formula	symmetry	functional	remark	ΔE<sub>mix</sub> vs. C2/m KFeCl<sub>3</sub> and C2/m KNiCl<sub>3</sub> [meV per atom]
Cl6 Fe1 K2 Ni1	C2, no. 5	GGA-PBEsol	doubtful: the cell and its end members may not have kept one structure	-14.84